Computed values

Task: estimate the r²SCAN result for neutral H in an interstitial position (H_i) in B20 cobalt monosilicide (silicon-rich, 32 atoms/cell) (remark: doubtful: it includes the strain energy of another functional's geometry).
Answer: formation enthalpy 1.0 eV

Task: estimate the GGA-PBEsol result for a neutral missing Ga atom (VGa) (site 5 of 5) in ordered GaAs0.6Sb0.4 (#8) (30-atom cell, μi = μi(pure element)) (remark: doubtful).
Answer: formation enthalpy 1.6 eV